Within PBEsol, a single aluminum adatom at a close-packed step of Ag(100) is found to have a relative energy of the lower-edge step site (terrace = 0) of -0.344 eV.
a lone Ir adatom at a square-microfaceted A step on Pd(111) was studied in r²SCAN+rVV10 (remark: the adatom is metastable, as it's lower once it enters or rearranges the surface; functionals disagree on its spin; the slab's magnetism may be an artefact), where its relative energy of the lower-edge step site (terrace = 0) equals -1.315 eV.
a lone Ag adatom at a square-microfaceted A step on Ni(111) was studied in r²SCAN+rVV10, where its relative energy of the lower-edge step site (terrace = 0) equals -0.632 eV.
Within PBEsol, a single zinc adatom at a close-packed step of Ir(100) is found to have a relative energy of the lower-edge step site (terrace = 0) of -0.187 eV.
Within PBEsol, a single antimony adatom at a close-packed step of Au(100) is found to have a relative energy of the lower-edge step site (terrace = 0) of 0.080 eV.
a lone Rh adatom at a square-microfaceted A step on Re(0001) was studied in RPBE, where its relative energy of the lower-edge step site (terrace = 0) equals -1.037 eV.
a single nickel adatom at a close-packed step of Al(100) was studied in PBEsol (remark: the adatom is metastable, as it's lower once it enters or rearranges the surface), where its relative energy of the lower-edge step site (terrace = 0) equals -0.095 eV.